compound; symmetry; system; theory; defect's formation energy in mid-gap, under the growth that favours it [eV]
GaSb2SeS3Cl; P21/m; Cl monovacancy (V_Cl); the study of a defect (r2SCAN+rVV10, against HSE06's band edges); 0.16